Computed values

crystal & system & functional & remark & c-axis longitudinal speed of sound under open-circuit conditions [km s⁻¹] \\
\hline
lanthanum-doped wurtzite Ga0.75Sc0.25N (16.7% of cation sites) & no applied stress, one SQS realization with cell contents Ga28Sc12La8N48 & r2SCAN+rVV10 & not checked against measurements & 6.42 \\